Simulation summary

| Compound | Symmetry | Theory | Bulk modulus [GPa] |
|---|---|---|---|
| HoCoSi2 | Cmcm | r²SCAN | 137 |
| PaIr3 | Pm-3m | r2SCAN+rVV10 | 285 |
| Ba2ThS4 | Pbam | r²SCAN | 48 |
| LiInTeSe | Cc | r2SCAN+rVV10 | 31 |
| Au1 K2 P1 | Cmcm | r²SCAN | 25 |
| La2Mo2O9 | P1 | r²SCAN | 85 |
| Mn3CoRu9 | P1 | r²SCAN | 228 |
| Bi12 Pt4 Sr1 | Im-3 | r2SCAN+rVV10 | 76 |
| CuC3N3H4Br | P-1 | r2SCAN+D4 | 24 |
| Cr1 Cu15 Mg8 O32 | C2/m | r2SCAN+U | 98 |
| Al4 Ga2 O9 | P-3c1 | GGA-PBEsol | 235 |
| Ca3 La1 P3 | P213 | r²SCAN | 54 |
| AuSb2 | C2/c | r²SCAN | 53 |
| Al3 Cu1 Hf2 | R-3m | r²SCAN | 134 |
| Rb2CrF8 | Pnma | r2SCAN+rVV10 | 30 |
| Heusler Mn2VAl | Fm-3m | GGA-PBEsol | 208 |